Computed values

Al3Sc (space group Pm-3m, no. 221), L12 structure, in uniaxial strain normal to (111), lateral lattice held
functional: DFT (r2SCAN)
dilatation at 1.2% applied strain in tension: 1.2 %
dilatation at 3% applied strain in tension: 3.0 %
dilatation at 6% applied strain in tension: 6.0 %
dilatation at 9% applied strain in tension: 9.0 %
dilatation at 12% applied strain in tension: 12.0 %
dilatation at 15% applied strain in tension: 15.0 %

monoclinic HfO2, complex formed by substitutional Nb on the Hf site and substitutional S on the O site (Nb_Hf–S_O), charge 0, spin 1/2, on the O site with 3 Hf at a mean 2.08 Å, about C1 symmetry, nucleus: Hf with 6 O at 2.04 to 2.34 Å and 1 S at 2.38 Å, 4.41 Å from the atom with the most spin
functional: r2SCAN on HSE06 geometries
Voronoi spin population of the atom: 0.011 electrons

the reactant complex of the gas-phase protolysis W((CH3)3CN)2(N(CH3)2)2 + HCOOH → W((CH3)3CN)2(N(CH3)2)(HCOO) + HN(CH3)2, singlet
functional: PBE0-D3(BJ)//ωB97X-D3(BJ)
remark: not checked against measurements
enthalpy minus the summed enthalpies of the isolated reactants, all at 298 K: -41.4 kJ/mol

gas-phase ligand exchange between Ir(acac)(CO)2 and AlH(CH3)2 yielding IrH(CO)2 and Al(acac)(CH3)2, acac: acetylacetonate
functional: r2SCAN-D4//ωB97X-D3(BJ)
remark: not checked against measurements; a lower saddle may exist
ΔH_TS (298 K, singlet, step 2 of 2, vs. separated reactants): -130.8 kJ/mol